Simulation summary

When a nanosheet of MoSSe (space group P-3m1, trigonal) (2-layer slab) is calculated with HSE06@PBE, the E_vac − E_CBM is 3.3 eV.
When a neutral P-site vacancy in boron subphosphide (space group R-3m, rhombohedral) (28-atom simulation cell) is calculated with r2SCAN, the calculated gap between the highest occupied and lowest unoccupied levels is 0.390 eV.
We ran r2SCAN+D3(BJ) on the zincblende cadmium(II) oxide(110) surface (10.7 Å thin film) and found that its E_vac − E_CBM is 5.3 eV.
When the (010) surface of γ-Y2Si2O7 (space group P21/c) (5.4 Å film) is calculated with HSE06@PBE, the calculated minimum direct energy gap is 5.426 eV.
We ran MACE-MPA-0 (machine-learned potential) on Ru3Pt (space group Imm2, orthorhombic) and found that its heat of formation is 0.1 eV per atom.
When the (11-20) surface of CoNiCu (space group P3m1) (3.7 Å film) is calculated with PBEsol, the work function φ is 4.5 eV.
We ran PBE on the α-PbO2-type titania(001) surface (9.9 Å thin film) and found that its surface energy is 0.9 J/m^2. When TiO2 (rutile, P42/mnm) is measured, the mean surface energy is 2.2 J/m² (anhydrous surface).
We ran PBEsol on the tungsten mononitride(10-10) surface (space group P63/mmc, hexagonal) (9.8 Å thin film) and found that its surface energy is 1.4 J/m^2.